Formula  Symmetry  Method  Remark  Formation enthalpy [eV per atom]
Al4 In1 P5  #160  BLYP+D3(BJ)  -  -0.66
TiTaSi  P4/nmm  r2SCAN  -  -0.55
Be1 Mg2 Se3  #9  r2SCAN  -  -1.25
In1 O7 Ti2 Tl1  #5  SevenNet-0 (machine-learned potential)  -  -2.20
HfPt2Cu  I4/mmm  AM05  doubtful: it includes the strain energy of another functional's geometry  -0.85
Cu1 Hf1 In1 Se3  #63  LDA  doubtful: it includes the strain energy of another functional's geometry  -0.80
Ge2 Pd6 S1  #189  MS-PBEl  doubtful: it includes the strain energy of another functional's geometry  -0.40
MgIrCuAl  F-43m  MS2  -  -0.39
As1 Cu1 Y1  #194  PET-OMAD-S (machine-learned potential)  -  -0.93
Cd1 S1 Se2 Te1 Zn3  #38  vdW-DF3-opt1  -  -0.54
Co2AlSi  Fm-3m  vdW-DF2  -  -0.37
Ag1 Ba1 Ga2 Zn1  #119  PBEsol  -  -0.33
Au3 Hf1 S4  #215  PBEsol+SOC  doubtful: it includes the strain energy of another functional's geometry  -0.41
Cd1 F6 Si1  #148  PET-MAD-S 1.6+D3(BJ) (machine-learned potential)  -  -3.11
Cd4 S1 Se2 Te1  #115  WC  -  -0.51
Ga1 Zr5  #123  PBEsol  -  -0.17